Formula, Case, Functional, Remark, Spin-up minus spin-down s-electron count in the atomic PAW sphere [electrons], p component of the local spin magnetization in the PAW sphere [electrons], d contribution to the atomic spin moment inside the PAW sphere [electrons]
"a-InGaZnO₄ (low density, 4.75 g/cc)", "In atom (neighbours O at 2.06, 2.12, 2.13, 2.18 and 2.20 Å; nearest metal Ga at 3.01 Å; 4.63 Å from the defect) at an O vacancy (charge +1; the missing O was bonded to 2 Ga and 1 Zn; nearest metals Ga at 1.7 Å, Ga at 1.9 Å, Zn at 2.3 Å, Ga at 3.6 Å and In at 3.8 Å)", HSE06 on r2SCAN geometries, a learned potential made the glass; this form is never the stable one in HSE06, 0.005, 0.004, 0.001